Calculations on ZnMnTiP$_3$O$_{12}$ (No. 9) with r2SCAN+U yield a root-mean-square displacement of Zn along one axis at 0 K of 0.053 Å, a root-mean-square displacement of Mn along one axis at 0 K of 0.039 Å, a root-mean-square displacement of Ti along one axis at 0 K of 0.039 Å, a root-mean-square displacement of P along one axis at 0 K of 0.040 Å and a root-mean-square displacement of O along one axis at 0 K of 0.060 Å.